DFT results

compound & space group & method & volume [Å³/atom] \\
\hline
CuGa4 & Im-3m, No. 229 & r²SCAN & 18.0 \\